r²SCAN + T-matrix and Boltzmann transport gives substitutional Pd in diamond (C) (q = -1, S = 3/2, without phonon–carrier scattering, n_def = 1×10²⁰ cm⁻³) (remark: this method missed its lab check on dopants that give free carriers; leaves out scattering by the defect's spin or reorientation) a reduction of the lattice thermal conductivity at 300 K of 79 % and an added thermal resistivity at 300 K of 1.6 m K/kW. a collision-limit estimate on PBE0-D3(BJ) predicts that the gas-phase reaction CBr2 → CBr + Br (remark: not checked against measurements) has a log10 of an upper bound on the high-pressure rate constant in s⁻¹ (200 °C) of -13.3, a log10 of an upper bound on the high-pressure rate constant in s⁻¹ (300 °C) of -8.2 and a log10 of an upper bound on the high-pressure rate constant in s⁻¹ (400 °C) of -4.6. optB88-vdW//PBE0-D3(BJ) gives the gas-phase reaction Al(CH3CH(CH2)CH3)2(acac) → Al(CH3C(O)CHC(CH2)O)(CH3CH(CH2)CH3) + CH3CH(CH3)CH3 (acac: acetylacetonate) (remark: the same calculation in ωB97M-V missed its lab check on main-group barriers) an activation enthalpy at 298 K (one step) of 204.1 kJ/mol. rev-vdW-DF2 gives COOH adsorbed on Ru(0001) a shortest bond from adsorbate O to surface Ru of 2.14 Å, a shortest bond from adsorbate C to surface Ru of 2.04 Å, a longest O-C bond length within the adsorbate of 1.34 Å and a O-H bond length within the adsorbate of 0.98 Å. r²SCAN + a Boltzmann size-effect model predicts that Ga [Cmcm] ((001) top surface, current in that plane and perpendicular to [100], single crystal with fully diffuse surfaces) (remark: the lattice has imaginary phonons at 295 K in one or more functionals) has a thin-film resistivity at 295 K (5 nm thick) of 23.8 μΩ cm, a thin-film resistivity at 295 K (10 nm thick) of 16.8 μΩ cm and a thin-film resistivity at 295 K (20 nm thick) of 13.3 μΩ cm. rev-vdW-DF2 on r²SCAN+rVV10 geometries gives one H2 molecule in amorphous SiO₂ (densified) (lowest-energy site in one cell, centered 2.99 Å from the nearest atom of the pristine glass, shortest contact H–O 2.69 Å) (remark: not checked against measurements; the glass is a bond-switching model) a solution energy (from the free gas, negative if bound) of -0.16 eV. optB88-vdW//rev-vdW-DF2 predicts that acetylacetonate dissociation into CH₃C(O)CHC(CH₂)O and H on the Co/Si-terminated (100) surface of CoSi (acac: acetylacetonate) (remark: the same calculation in rev-vdW-DF2 missed its lab check) has an activation barrier from the adsorbed reactant of 0.71 eV. harmonic transition-state theory on optB88-vdW//rev-vdW-DF2 gives the formation of Al(N(CH₃)₂)3* and I* from Al(N(CH₃)₂)3I* on the Al₃Ti(110) slab terminated by Al atoms (remark: the same calculation in rev-vdW-DF2 missed its lab check on barriers) a log10 of the forward rate constant in s⁻¹ (200 °C) of 6.6, a log10 of the forward rate constant in s⁻¹ (300 °C) of 7.9, a log10 of the forward rate constant in s⁻¹ (400 °C) of 8.8 and a log10 of the backward rate constant in s⁻¹ (300 °C, per site at unit coverages) of 3.0.